- AlNiCoFe (P4mm), (110) surface, 4.1 Å thick film: GGA-PBEsol density of states within about 0.2 eV of the Fermi energy 0.664 states/eV per atom, spin polarization around the Fermi energy -23.77 %, largest on-site spin moment 2.760 Bohr magnetons
- Ga3In2As3Sb2 (Cm): revTPSS (remark: doubtful: it includes the strain energy of another functional's geometry) E_form -0.15 eV atom⁻¹
- Al2YInN4 (P-42m), C atom occupying a N lattice site, dopant: C, 25%: mBJ net spin magnetic moment per cell 1 Bohr magnetons, largest on-site spin moment 0.403 Bohr magnetons
- CeS (Fm-3m): revPBE (remark: doubtful) density of states within about 0.2 eV of the Fermi energy 2.107 states/eV per atom